Calculated properties

## tetragonal WSi$_{2}$, r2SCAN lattice parameters and atomic positions
DFT-PBEsol results
⟨v$_{F}$⟩: 7.38 ×10⁵ m/s